rVV10 gives monoclinic SnPb₂I₆ (space group C2/m) a minimum optical phonon frequency ω_min at the Γ point (imaginary modes negative) of 19.91 cm-1.